Calculated properties

According to r2SCAN with HSE06 band edges, a Pdᵢ center in TiZrPb₂O₆ (R3m) (with the pure elements as reservoirs) (remark: a lower state may be missing; not checked against measurements) has a ΔHf (EF = E_VBM + Eg/2) of 2.33 eV and a defect charge state q (EF at midgap) of 2 e.
According to PBEsol on rescaled r2SCAN geometries, an additional O atom in a-TiB₂ (mean over cells, without zero-point energy) (remark: not checked against measurements; the glass itself settled at a saddle, which makes this unsure; an unconverged hop may be higher; a lower path may have been missed; for H in metallic glasses such barriers are mostly above the measured ones; a learned potential made the glass) has an Ea per atom for permeation from triplet O₂(g) of -0.29 eV.
At the RPBE//rev-vdW-DF2 level, SiH₃Cl* → SiH₃* + Cl* on NiSi(111) (Ni/Si-terminated) with 1.3 nm⁻² of preadsorbed N,N'-diisopropylacetamidinate (1.54 nm² cell, iPr-amd: N,N'-diisopropylacetamidinate) (remark: an adsorbed state may be short-lived; only an estimate, as no saddle converged; the reactant is unbound in this method, so this means little) shows a forward barrier Ea,fwd, referenced to the adsorbed reactant of 0.91 eV.
According to PW6B95-D3(BJ)//ωB97X-D3(BJ), the gas-phase ligand exchange MoO2(acac)2 + SiH3N(CH3)2 → MoO2(N(CH3)2)(acac) + SiH3OC(CH3)(CHC(CH3)(O)) (acac: acetylacetonate) (remark: not checked against measurements) has an enthalpy of the singlet transition state for step 2 of 2 relative to the separated reactants at 298 K of 16.6 kJ/mol.
According to RPBE, Ta(W)-N(Se) in 2H-WSe₂ (2H polytype, at the measured lattice, charge 0, Cs symmetry, local vibrational mode: the highest of 4) has a ν_harm of 596 cm-1.
According to r2SCAN+rVV10, a C atom (in C3H7AlO; bonded to H, O and 2 C) of the adsorbed product of the step O-H* + O-AlMe(OiPr)* → (O)2Al(OiPr)* + CH4 (earlier: AlMe2(OiPr) monomer binds at O-H and loses Me as CH4) on hydroxylated monoclinic HfO2(-111), with 2.3 terminal OH and 2.3 bridging OH per nm² (coverage 0.76 per nm²) (remark: the product may have lower forms) has an internuclear distance of the carbon-hydrogen bond of 1.10 angstrom, an internuclear distance of the carbon-oxygen bond of 1.43 angstrom, a lower end of the C–C bond-length range of 1.51 angstrom, a maximum C–C bond length of 1.52 angstrom and a perpendicular height above the outermost heavy atom of the adsorbate-free substrate of 1.5 angstrom.
At the harmonic transition-state theory on RPBE//rev-vdW-DF2 level, the reaction Ti(NH2)Cp2* → TiCp2* + NH2* on N/Ti-terminated TiN(100) shows a log10(kf/s⁻¹) at 200 °C of -2.3, a log10(kf/s⁻¹) at 300 °C of 0.4, a log10(kf/s⁻¹) at 400 °C of 2.4 and a base-10 logarithm of the per-site reverse rate constant in s⁻¹ at 300 °C and unit coverages of 8.2.
According to optB88-vdW//rev-vdW-DF2, the reaction MoCp(CO)2(NO)* → Mo(cyclo[CCHCHCHCH])(CO)2(NO)* + H* on Mo(110) precovered with 6.8 O per nm² (1.75 nm² cell) (remark: the same calculation in rev-vdW-DF2 missed its lab check on clean surfaces' barriers; the barrier may be too high, as the path starts above the reactants' lowest state) has a transition-state energy relative to the gas-phase reactant of -3.37 eV and a transition-state energy relative to that on the clean surface, both referenced to the gas phase of 0.55 eV.
At the r2SCAN+rVV10 level, a gain peak (mostly the O-H stretch of hydrogen-bonded OH bonded to Si) in the infrared difference spectrum (after less before, reacting groups only, field normal to the surface, 20 cm-1 line width) of the step O-HfI3* + H2O → O-HfI2(OH)* + HI (earlier: HfI4 binds at O-H and loses I as HI) on α-cristobalite SiO₂(101) with a single-silanol density of 4.9 nm⁻² (1.6 nm² cell) (remark: such values missed their lab check in r2SCAN+rVV10; the product may have lower forms) shows a ν̃_harm of 3477 cm-1.
According to r2SCAN+rVV10, Mg_3 on one layer of hexagonal BN (h-BN) (unreacted with the surface) (remark: this method missed its lab check) has an energy of the heaped or upright form relative to the flat-lying form of 0.16 eV.
At the rev-vdW-DF2 level, an ordered monolayer of the amine C10H6F17N (R-NH2 → RNH2*, R = 1H,1H,2H,2H-perfluorodecyl) on rutile GeO₂, clean (110) surface (remark: this kind of calculation missed its lab check; sensitive to the slab's thickness) shows a packing density with the lowest energy per molecule among 2.24, 2.8 and 3.74 of 2.24 molecules/nm².
At the binary-encounter-Bethe (BEB) theory on G0W0 levels//ωB97X-D3(BJ) level, gaseous InMe(dmae) (name: (2-dimethylaminoethoxo)(methyl)indium) (remark: this method missed its lab check) shows a maximum total EI cross section of 23.8 Å².
At the G0W0@r2SCAN + r2SCAN relaxation energies level, a Pb(Al) center in Al₈SbAs₇ (F-43m) (an ordered alloy, on the 16e site with 4 As neighbours at a mean 2.48 Å) (remark: spin-orbit coupling matters here, and is left out; a charge may not be stable; not converged with the cell's size; not checked against measurements) shows an acceptor ionization energy (-1/0) of 1.78 eV.
At the HISS level, a Co(Ti) center in tetragonal TiSrO₃ (I4/mcm) (net spin 1 μB at charge 0 and 2 μB at charge -1, in a metastable form at charge -1) (remark: the spin is unsure; a lower electronic state was found; depends on the cell's size; may include a distortion of the host itself; such values missed their lab check) shows a relaxation energy in charge state 0, from the equilibrium geometry of charge state -1 of 1.15 eV, a Huang–Rhys factor in charge state 0, starting from the geometry of charge state -1 of 25, an effective vibrational quantum ħΩ at charge 0 along the generalized coordinate Q between charge states 0 and -1 of 39 meV, a relaxation energy in charge state -1, from the equilibrium geometry of charge state 0 of 1.50 eV, a Huang–Rhys factor in charge state -1, starting from the geometry of charge state 0 of 31 and an effective vibrational quantum ħΩ at charge -1 along the generalized coordinate Q between charge states 0 and -1 of 42 meV.
According to LAK on r2SCAN geometries, a Zn atom (bonded to 3 O and 1 H; to 4 O without the defect; 2.12 Å from the defect) at an O vacancy holding one H (charge +1; as H on metal; the missing O was bonded to 1 Ga and 3 Zn; nearest metals Ga at 1.7 Å, Zn at 2.2 Å, Zn at 2.3 Å, Zn at 2.6 Å and Zn at 3.4 Å) in a-Ga-Zn-O (cation ratio Ga:Zn = 1:2) (remark: such values missed their lab check; a learned potential made the glass) has a ⁶⁷Zn quadrupole coupling C_Q (eQV_zz/h) of 43.5 MHz.
At the LAK on r2SCAN geometries level, an O atom (bonded to 2 In and 1 Ga; 3.55 Å from the defect) at interstitial H (charge +1; as a hydroxyl; nearest metals In at 2.6 Å, In at 2.6 Å, In at 3.0 Å, In at 3.4 Å and In at 3.4 Å) in a-In-Ga-O (cation ratio In:Ga = 1:1) (remark: such values missed their lab check; a learned potential made the glass; the sign means little, as η is near 1) shows a ¹⁷O quadrupole coupling constant (C_Q) of -2.44 MHz.